DFT results

Q: What does BSE on r2SCAN give for RbCuO₂ (space group Cmcm)?
A: The linear dichroism at the O 1s absorption edge is 5.34 Mb and the energy of the first O K-edge peak below the conduction band minimum (BSE) is 2.4 eV.

Task: estimate the BSE on r2SCAN result for ZnH₂Se₂O₈ (space group P2₁/c).
Answer: linear dichroism at the O 1s absorption edge 9.07 Mb and energy of the first O K-edge peak below the conduction band minimum (BSE) 2.8 eV

Q: What does BSE on r2SCAN give for YVO₄ (space group I4₁/amd)?
A: The linear dichroism at the O 1s absorption edge is 1.53 Mb and the energy of the first O K-edge peak below the conduction band minimum (BSE) is 2.2 eV.

Task: estimate the BSE on r2SCAN result for Ca₃Zr₂O₇ (space group Cmcm).
Answer: linear dichroism at the O 1s absorption edge 1.90 Mb and energy of the first O K-edge peak below the conduction band minimum (BSE) 0.4 eV

Q: What does BSE on r2SCAN give for Ba₂InO₃Cl (space group P4/nmm)?
A: The linear dichroism at the O 1s absorption edge is 2.00 Mb and the energy of the first O K-edge peak below the conduction band minimum (BSE) is -0.2 eV.

Task: estimate the BSE on r2SCAN result for Sb₂Si₃O₉ (space group P6₃/m).
Answer: linear dichroism at the O 1s absorption edge 0.66 Mb and energy of the first O K-edge peak below the conduction band minimum (BSE) 0.9 eV

Task: estimate the BSE on r2SCAN result for pyrochlore La₂Hf₂O₇ (space group Fd3̄m).
Answer: linear dichroism at the O 1s absorption edge 0.00 Mb and energy of the first O K-edge peak below the conduction band minimum (BSE) 0.6 eV

Task: estimate the BSE on r2SCAN result for Ba2Sn3O8 (space group C2/m).
Answer: linear dichroism at the O 1s absorption edge 1.70 Mb and energy of the first O K-edge peak below the conduction band minimum (BSE) -1.3 eV

Q: What does BSE on r2SCAN give for RbNaO (space group P4/nmm)?
A: The linear dichroism at the O 1s absorption edge is 0.97 Mb and the energy of the first O K-edge peak below the conduction band minimum (BSE) is -0.3 eV.

Q: What does BSE on r2SCAN give for CeHf₇O₁₆ (space group P1)?
A: The linear dichroism at the O 1s absorption edge is 1.79 Mb and the energy of the first O K-edge peak below the conduction band minimum (BSE) is 1.6 eV.

Q: What does BSE on r2SCAN give for Tl₂TiO₃ (space group Pnma)?
A: The linear dichroism at the O 1s absorption edge is 3.05 Mb and the energy of the first O K-edge peak below the conduction band minimum (BSE) is 0.0 eV.

Task: estimate the BSE on r2SCAN result for RbIO₃ (space group R3m).
Answer: linear dichroism at the O 1s absorption edge 1.07 Mb and energy of the first O K-edge peak below the conduction band minimum (BSE) 1.7 eV